diamond cubic Si(111) surface, 9.5 Å thick hydrogen-passivated film
functional: HSEsol
E_vac − E_VBM: 5.24 eV

Cu2CdSn [P-6m2]
functional: DFT-PBE
mean atomic volume: 19.1 Å3/atom